Within r2SCAN+rVV10, tetragonal ZnGeAs2(110) covered by tetragonal Ga2AsP(112) [zincblende (110)], fit 2 is found to have a work of separation per unit interface area of 1.75 J m-2, a d_min across the interface of 2.34 Å and a potential energy step across the interfacial dipole layer of -0.02 eV.